First-principles data

At the r2SCAN level, the (001) facet of Pd3Au7 (No. 12) (slab: large) shows an adsorption energy of O by r2SCAN of 2.40 eV, an adsorption energy of OOH by r2SCAN of 4.16 eV and an adsorption energy of O less that of OOH by r2SCAN of -1.77 eV.
At the r2SCAN level, the (100) surface of Fe7CoN2 (Fm-3m) shows an adsorption energy of O by r2SCAN of -1.36 eV, an adsorption energy of N by r2SCAN of -1.14 eV and an adsorption energy of N less that of O by r2SCAN of 0.22 eV.
According to r2SCAN, the (010) facet of Co3Ni2Pt (No. 5) (slab: large) has an adsorption energy of O by r2SCAN of -0.31 eV.
At the r2SCAN level, the (010) facet of FePtB (No. 63) shows an adsorption energy of O by r2SCAN of 1.20 eV.
At the r2SCAN level, the (001) facet of CoPd2 (No. 139) (slab: large) shows an adsorption energy of O by r2SCAN of 1.49 eV.
According to r2SCAN, the (0001) facet of PdPtAu (No. 164) (slab: large) has an adsorption energy of O by r2SCAN of 2.91 eV, an adsorption energy of OOH by r2SCAN of 4.67 eV and an adsorption energy of O less that of OOH by r2SCAN of -1.76 eV.
At the r2SCAN level, the (110) surface of Rh2FeGa (Fm-3m) shows an adsorption energy of O by r2SCAN of 0.12 eV.
According to r2SCAN, the (001) facet of Co2NiPt3 (No. 11) has an adsorption energy of O by r2SCAN of 0.44 eV.
According to r2SCAN, the (001) facet of Ti4NiCd4 (No. 139) (slab: large) has an adsorption energy of O by r2SCAN of 0.32 eV.
At the r2SCAN level, the (201) facet of Mo2FeB2 (No. 127) shows an adsorption energy of O by r2SCAN of -1.27 eV, an adsorption energy of C by r2SCAN of 1.66 eV and an adsorption energy of C less that of O by r2SCAN of 2.93 eV.
At the r2SCAN level, the (010) facet of TaFe2Co3Sb3 (No. 44) (slab: large) shows an adsorption energy of O by r2SCAN of -0.30 eV.
According to r2SCAN, the (010) facet of Ca3Lu2Ge5 (No. 63) has an adsorption energy of O by r2SCAN of -0.92 eV.
According to r2SCAN, the (0001) facet of Co4IrPd4 (No. 194) has an adsorption energy of O by r2SCAN of 1.89 eV.
At the r2SCAN level, the (210) surface of CoRhAs (Pnma) shows an adsorption energy of O by r2SCAN of 0.36 eV, an adsorption energy of OH by r2SCAN of -0.24 eV and an adsorption energy of O less that of OH by r2SCAN of 0.59 eV.
At the r2SCAN level, the (0001) facet of Sc3Mg2Mo6In4C6 (No. 165) (slab: large) shows an adsorption energy of O by r2SCAN of -0.26 eV.
At the r2SCAN level, the (0001) facet of Ni2IrPt (No. 166) (slab: large) shows an adsorption energy of O by r2SCAN of 2.24 eV.
According to r2SCAN, the (112) facet of Pd3Se (No. 63) (slab: large) has an adsorption energy of O by r2SCAN of 1.90 eV, an adsorption energy of OOH by r2SCAN of 3.87 eV and an adsorption energy of O less that of OOH by r2SCAN of -1.97 eV.
At the r2SCAN level, the (11-20) facet of FeGa (No. 166) shows an adsorption energy of O by r2SCAN of -0.41 eV.
According to r2SCAN, the (010) facet of Cu3SeBr2 (No. 44) (slab: large) has an adsorption energy of O by r2SCAN of 2.17 eV, an adsorption energy of OOH by r2SCAN of 4.30 eV and an adsorption energy of O less that of OOH by r2SCAN of -2.13 eV.
According to r2SCAN, the (0001) surface of Tl2Sc6Sb3Te6 (P63/mcm) has an adsorption energy of O by r2SCAN of 0.23 eV.
At the r2SCAN level, the (0001) facet of Ni3Pd2 (No. 166) shows an adsorption energy of O by r2SCAN of 1.97 eV, an adsorption energy of OOH by r2SCAN of 3.95 eV and an adsorption energy of O less that of OOH by r2SCAN of -1.98 eV.